Compound  System  Method  Remark  Size of the quadrupole coupling C_Q of ⁶⁷Zn (mean over the 3 sites where it's bonded to 4 O) [MHz]  Size of the quadrupole coupling C_Q of ⁷¹Ga (mean over 38 sites where that is Ga) [MHz]  Size of the quadrupole coupling C_Q of ⁷¹Ga (lowest of 38 sites where that is Ga) [MHz]  Size of the quadrupole coupling C_Q of ⁷¹Ga (highest of 38 sites where that is Ga) [MHz]  Scatter (1σ) of the size of the quadrupole coupling C_Q of ⁷¹Ga (over 38 sites where that is Ga) [MHz]  Size of the quadrupole coupling C_Q of ⁷¹Ga (mean over the 30 sites where it's bonded to 3 O) [MHz]
amorphous InGaZnO4  metal with a share of the trapped electrons at an O vacancy (charge 0)  r2SCAN  such values missed their lab check; a learned potential made the glass; some sites may ionize in a larger cell; some sites include a lasting rearrangement of the glass  11.9  18.4  6.8  32.4  6.6  18.0